[r²SCAN+rVV10] planar-constrained hexagonal h-Zn0.67Mg0.33O with 8.33% of the cations replaced by Sr, zero external stress, random alloy modelled by one Zn28Mg16Sr4O48 SQS: mean Bader net atomic charge on zinc = 1.29 e, mean Bader net atomic charge on magnesium = 1.74 e, mean Bader net atomic charge on strontium = 1.50 e, mean Bader net atomic charge on oxygen = -1.46 e
[r²SCAN+rVV10] ZrO2:Zn (3.12 cat%) in the monoclinic P21/c phase with compensating V_O on 1.56% of sites, epitaxial constraint: polar phase (001), biaxial strain 0%, orientation of lowest energy for this phase, 1 SQS, Zr31ZnO63: mean Bader net atomic charge on zinc = 1.37 e, mean Bader net atomic charge on zirconium = 2.68 e, mean Bader net atomic charge on oxygen = -1.34 e
[r²SCAN+rVV10] wurtzite ZnO with Mg on 50% of the cation sites, stress-free, one quasi-random Zn24Mg24O48 cell: mean Bader net atomic charge on zinc = 1.27 e, mean Bader net atomic charge on magnesium = 1.73 e, mean Bader net atomic charge on oxygen = -1.50 e
[r²SCAN+rVV10] ZnO (wurtzite), Be content 8.33% of cation sites, zero external stress, random alloy modelled by one Zn44Be4O48 SQS: mean Bader net atomic charge on zinc = 1.29 e, mean Bader net atomic charge on beryllium = 1.76 e, mean Bader net atomic charge on oxygen = -1.33 e
[r²SCAN+rVV10] ZnO (wurtzite), Mg content 33.3% of cation sites, (0001) layer biaxially strained by +3%, one Zn32Mg16O48 quasirandom cell, no configurational averaging: mean Bader net atomic charge on zinc = 1.28 e, mean Bader net atomic charge on magnesium = 1.74 e, mean Bader net atomic charge on oxygen = -1.43 e
[r²SCAN+rVV10] hexagonal layered ZnO with the atomic layers fixed flat, in-plane lattice fixed to that of wurtzite (0001) at 0% biaxial strain: mean Bader net atomic charge on zinc = 1.31 e, mean Bader net atomic charge on oxygen = -1.31 e
[r²SCAN+rVV10] ZnO (wurtzite), Be content 25% of cation sites, (0001) layer biaxially strained by -2%, one Zn36Be12O48 quasirandom cell, no configurational averaging: mean Bader net atomic charge on zinc = 1.28 e, mean Bader net atomic charge on beryllium = 1.76 e, mean Bader net atomic charge on oxygen = -1.40 e